{"compound": "the reaction MoO2F2* + SiH3* → MoO2F* + SiH3F* on Mo(110)", "method": "harmonic transition-state theory on r2SCAN+rVV10//rev-vdW-DF2", "remark": "the same calculation in rev-vdW-DF2 missed its lab check on barriers; only an estimate, as no saddle converged", "lg(k_f/s⁻¹) at 200 °C, site-normalised, unit coverages": 7.4, "lg(k_f/s⁻¹) at 300 °C, site-normalised, unit coverages": 8.3, "lg(k_f/s⁻¹) at 400 °C, site-normalised, unit coverages": 8.9, "log10 of the reverse rate constant in s⁻¹ at 300 °C, per site at unit coverages": 3.5}
{"compound": "alpha-quartz SiO2", "space_group": "P3221", "system": "interstitial O, net spin 1 μB at charge -1 and 0 μB at charge -2, in a metastable form at charge -1", "method": "r2SCAN", "remark": "this method missed its lab check", "(-/2-) defect level above the top of the valence band [eV]": 3.67, "(-/2-) defect level below the bottom of the conduction band [eV]": 2.94}
{"compound": "Zr-doped tetragonal HfO₂ (P42/nmc, 75% cation substitution) with dopants sequentially filling adjacent cation planes perpendicular to the a axis of the polar phase", "system": "relaxed lattice, Zr₂₄Hf₈O₆₄ simulation cell", "method": "LDA", "remark": "the same calculation in r2SCAN+rVV10 missed its lab check; functionals disagree widely", "average clamped static dielectric constant": 43.5, "minimum principal value of the static relative permittivity tensor at fixed strain": 19.6, "intermediate principal static dielectric constant at constant strain": 54.9, "largest eigenvalue of the static dielectric tensor at fixed strain": 55.9}
{"compound": "free-standing h-BN monolayer with one B vacancy and one W adatom, at 6% biaxial tensile strain", "method": "r2SCAN+rVV10", "remark": "not checked against measurements; assumes that the spin changes freely; leaving the opening costs more", "through-plane migration barrier across the sheet from the landing site [eV]": 0.34}
{"compound": "a free-standing (111) film of 2 cation layers cut from cubic (Fm-3m) ZrO2", "system": "bare, held to its symmetry", "method": "LDA on r2SCAN+rVV10 geometries", "remark": "not checked against measurements; keeps its phase only while its symmetry is held", "surface energy per unit area (mean of both faces) [J/m^2]": 1.23, "energy with respect to the bulk monoclinic (P21/c) phase [meV per cation]": 953.2, "absolute electrostatic potential energy difference between the vacuum regions on either side of the slab [eV]": 0.00}
{"compound": "B82-Zr2Al", "space_group": "P63/mmc", "system": "r2SCAN structure", "method": "r2SCAN", "specific Sharvin conductance, (0001) plane [×10¹⁵ S/m²]": 0.705, "specific Sharvin conductance, (10-10) plane [×10¹⁵ S/m²]": 0.515, "specific Sharvin conductance, (11-20) plane [×10¹⁵ S/m²]": 0.518, "specific Sharvin conductance, (10-11) plane [×10¹⁵ S/m²]": 0.600}
{"compound": "isolated neutral Zr–Ag diatomic system", "system": "screened-to-unscreened ratio of the internuclear potential, for the lowest state found", "method": "scalar-relativistic r2SCAN", "remark": "not checked against measurements", "screening function χ at an internuclear separation of 0.3 Å": 0.123, "screening function χ at an internuclear separation of 0.35 Å": 0.0981, "screening function χ at an internuclear separation of 0.4 Å": 0.0783, "screening function χ at an internuclear separation of 0.45 Å": 0.0621, "screening function χ at an internuclear separation of 0.5 Å": 0.0503, "screening function χ at an internuclear separation of 0.6 Å": 0.0345}
{"compound": "porous organosilicate glass (SiCOH) with two methyl groups to three Si (modelled as Si27C18O45H54)", "system": "reaction Si-CH3 + HF → Si-F + CH4 of one molecule with one Si-CH3 bond, at one 1.84 Å bond picked as typical, with the attacked Si bonded to 3 O and 1 C, and the leaving C to 3 H and 1 Si at angles of 111°, 111° and 111° to the bond", "method": "PBE0-D3(BJ) on r2SCAN+rVV10 geometries", "remark": "not checked against measurements; the glass is a bond-switching model", "ΔE(free molecule + empty glass → pre-reaction complex) [eV]": -0.16}
{"compound": "bare Ru(0001)", "system": "tetrakis(dimethylamido)hafnium adsorbed on a full inhibitor layer of CF3COOH (bound by CF3COOH → C2O2F3* + ½ H2; 6.3 per nm²), 1.57 nm² cell, gas at 10 Pa", "method": "transition-state theory on optB88-vdW//r2SCAN+rVV10", "remark": "not checked against measurements; the adsorbed precursor is ionized, so this holds only at about one per cell; with estimated vibrations", "log10 θ_eq of the intact molecule at 250 °C, neglecting reactions": -4.7}
{"compound": "Si-I", "system": "vacancy (V_Si), charge +1, spin 1/2, about D2d symmetry, nucleus: Si with 4 Si at 2.35 to 2.41 Å, 2.39 Å from the atom with the most spin, mean of 4 alike", "method": "HSE06", "remark": "the ground state is unsure; may not be the lowest state of this charge; not fully relaxed; not the lowest state that a search found; the isotropic part lacks core polarization", "eigenvalue of A(²⁹Si) closest to zero [MHz]": 2.49, "intermediate-magnitude principal value of the ²⁹Si hyperfine tensor [MHz]": 3.09, "²⁹Si HF tensor principal value A_ii (largest in magnitude) [MHz]": 5.47}
{"compound": "gaseous GeMe2I", "system": "name: iododimethylgermanium", "method": "ωB97M-V//ωB97X-D3(BJ)", "remark": "not checked against measurements", "IP_vert [eV]": 7.71, "adiabatic IP [eV]": 6.77, "AEA [eV]": 2.26}
{"compound": "amorphous In-Zn oxide (In:Zn = 5:1)", "system": "O atom (neighbours Zn at 2.07 Å (which has 5 O), In at 2.10 Å (4 O), In at 2.21 Å (5 O), In at 2.22 Å (5 O); 3.75 Å from the defect) at interstitial H (charge -1; as H on metal; nearest metals In at 1.9 Å, In at 1.9 Å, Zn at 2.8 Å, Zn at 2.9 Å and In at 3.1 Å)", "method": "LAK ΔSCF on r2SCAN geometries", "remark": "not checked against measurements; a learned potential made the glass; usually not the lowest form at this charge; includes a lasting rearrangement of the glass; without the cell's charged background, about 0.2 eV higher per unit of positive charge", "O 1s chemical shift in binding energy, referenced to the average of all O sites in the defect-free film [eV]": -0.26}
{"compound": "third activated complex formed as water breaks the Si–N bond of Si(NH₂)₃-NHSiH₃ (a cluster mimicking silicon nitride) with the help of H₃PO₄ in an aqueous medium", "system": "3 further explicit waters, etchant at 1 mol/L, associative path; at this point: 3 H transfers", "method": "ωB97M-V/SMD//B3LYP-D4", "bond order (Wiberg) of the Si–N linkage to the departing fragment": 0.79, "IAO net charge q(Si) of the central atom [e]": 1.73, "leaving N atom charge (IAO) [e]": -1.18}
{"compound": "α-PdCl₂(110)", "system": "top Pd atom (originally bonded to 4 Cl) carrying 1 TMEDA (TMEDA = tetramethylethylenediamine), lateral cell area of 1.55 nm²", "method": "r2SCAN+rVV10", "Bader charge on Pd [e]": 0.73, "total ligand charge from Bader analysis [e]": 0.52, "outward displacement of the Pd atom [Å]": 1.52, "shortest Pd–surface bond length [Å]": 2.34, "number of unbroken bonds between the Pd atom and the surface": 2}
{"compound": "the gas-phase reaction Ti(NMe2)3(NiPr2) → Ti(NHiPr)(NMe2)3 + propene", "method": "PBE0-D3(BJ)", "transition-state imaginary wavenumber (magnitude) [cm-1]": 854, "C···H separation in the TS structure for the bond undergoing scission [Å]": 1.731, "N···C separation in the TS structure for the bond undergoing scission [Å]": 1.561, "internuclear distance of the partially formed N-H bond in the activated complex [Å]": 1.135}
{"compound": "amorphous oxide of Ga and Zn in the atomic ratio 2:1", "system": "O atom (neighbours Ga at 1.83 Å (which has 3 O), Ga at 1.86 Å (4 O), Zn at 2.07 Å (4 O); 2.69 Å from the defect) at an O vacancy (charge +1; the missing O was bonded to 3 Ga; nearest metals Ga at 1.6 Å, Ga at 1.9 Å, Ga at 2.2 Å, Zn at 3.4 Å and Ga at 3.5 Å)", "method": "HSE06 on r2SCAN geometries", "remark": "a learned potential made the glass; this form is never the stable one in HSE06", "N_s↑ − N_s↓ in the atom's PAW sphere [electrons]": 0.005, "p component of the local spin magnetization in the PAW sphere [electrons]": 0.074}